Calculated properties

gaseous Al(SiH3)Cl2⁻, doublet, anion of: dichloro(silyl)aluminium by ωB97X-D3(BJ) -> ZPE correction 0.731 eV, lowest harmonic frequency 81 cm^-1, max. harmonic vib. freq. 2146 cm^-1
gaseous GaMe2(Me-amd), name: (N,N'-dimethylacetamidinato)dimethylgallium by ωB97X-D3(BJ) -> ZPE correction 5.550 eV
gaseous Y(iPr-fmd)2, name: bis(N,N'-diisopropylformamidinato)yttrium by ωB97X-D3(BJ) -> ZPE correction 11.816 eV
gaseous GaClBr⁻, singlet, anion of: bromochlorogallium by ωB97X-D3(BJ) -> ZPE correction 0.035 eV
gaseous TaF5(OMe2)⁺, doublet, in loosely held pieces, cation of: (dimethyl ether)pentafluorotantalum by ωB97X-D3(BJ) -> ZPE correction 2.420 eV
gaseous hmds, name: bis(trimethylsilyl)aminyl radical by ωB97X-D3(BJ) -> ZPE correction 6.192 eV
gaseous Mo(MeCp)(CO)(NO)⁻, doublet, anion of: carbonyl(methylcyclopentadienyl)(nitrosyl)molybdenum by ωB97X-D3(BJ) -> ZPE correction 3.468 eV
gaseous GeH3Cl, name: chlorogermane by ωB97X-D3(BJ) -> ZPE correction 0.680 eV, lowest harmonic frequency 437 cm^-1, max. harmonic vib. freq. 2220 cm^-1
gaseous Co(EtCp)H⁺, triplet, rearranged, cation of: (ethylcyclopentadienyl)hydridocobalt by ωB97X-D3(BJ) -> ZPE correction 4.142 eV
gaseous GeMe2(NMe2)⁺, singlet, cation of: (dimethylamido)dimethylgermanium by ωB97X-D3(BJ) -> ZPE correction 4.289 eV
gaseous Zr(iPr)(OMe)3⁺, doublet, cation of: isopropyltrimethoxozirconium by ωB97X-D3(BJ) -> ZPE correction 5.893 eV
gaseous AsMe2(NCO), name: (isocyanato)dimethylarsine by ωB97X-D3(BJ) -> ZPE correction 2.402 eV
gaseous Me2O⁺, doublet, cation of: dimethyl ether by ωB97X-D3(BJ) -> ZPE correction 2.083 eV
gaseous As(OMe)2, name: dimethoxoarsenic by ωB97X-D3(BJ) -> ZPE correction 2.291 eV
gaseous Sb(OMe)2⁺, singlet, cation of: dimethoxoantimony by ωB97X-D3(BJ) -> ZPE correction 2.299 eV
gaseous MoBr(CO)3⁻, singlet, anion of: bromotricarbonylmolybdenum by ωB97X-D3(BJ) -> ZPE correction 0.710 eV, lowest harmonic frequency 50 cm^-1, max. harmonic vib. freq. 2026 cm^-1
gaseous TiOF, name: fluorooxotitanium by ωB97X-D3(BJ) -> ZPE correction 0.115 eV
gaseous OsF6, name: osmium hexafluoride by ωB97X-D3(BJ) -> ZPE correction 0.348 eV, max. harmonic vib. freq. 766 cm^-1
gaseous IrCl3(OH)⁺, singlet, cation of: trichloro(hydroxo)iridium by ωB97X-D3(BJ) -> ZPE correction 0.512 eV, lowest harmonic frequency 111 cm^-1, max. harmonic vib. freq. 3628 cm^-1
gaseous SiH2(thf)⁺, doublet, cation of: dihydrido(tetrahydrofuran)silicon by ωB97X-D3(BJ) -> ZPE correction 3.708 eV
gaseous C2F5COF⁺, doublet, cation of: pentafluoropropionyl fluoride by ωB97X-D3(BJ) -> ZPE correction 1.011 eV
gaseous MoO3⁺, doublet, cation of: molybdenum trioxide by ωB97X-D3(BJ) -> ZPE correction 0.233 eV
gaseous RuCpH(CO)2, name: dicarbonyl(cyclopentadienyl)hydridoruthenium by ωB97X-D3(BJ) -> ZPE correction 3.026 eV
gaseous TiHCl3⁻, doublet, anion of: trichlorohydridotitanium by ωB97X-D3(BJ) -> ZPE correction 0.242 eV, lowest harmonic frequency 35 cm^-1, max. harmonic vib. freq. 1642 cm^-1
gaseous GaHCl2⁺, doublet, cation of: dichlorohydridogallium by ωB97X-D3(BJ) -> ZPE correction 0.251 eV
gaseous InMe2Ph, name: dimethyl(phenyl)indium by ωB97X-D3(BJ) -> ZPE correction 4.401 eV
gaseous SiH(NsBu2), name: (di-sec-butylamido)hydridosilicon by ωB97X-D3(BJ) -> ZPE correction 7.147 eV
gaseous WBr⁺, quintet, cation of: tungsten monobromide by ωB97X-D3(BJ) -> ZPE correction 0.021 eV, harmonic frequency ω$_e$ 332 cm^-1
gaseous PdO2, name: palladium dioxide by ωB97X-D3(BJ) (remark: a ground state's spin is unsure) -> ZPE correction 0.096 eV
gaseous MoS⁺, quartet, cation of: molybdenum monosulfide by ωB97X-D3(BJ) -> ZPE correction 0.035 eV, harmonic frequency ω$_e$ 567 cm^-1
gaseous MeSO3H⁺, doublet, cation of: methanesulfonic acid by ωB97X-D3(BJ) -> ZPE correction 1.638 eV
gaseous Ru(O2CH)3⁺, triplet, cation of: tris(formato)ruthenium by ωB97X-D3(BJ) -> ZPE correction 2.013 eV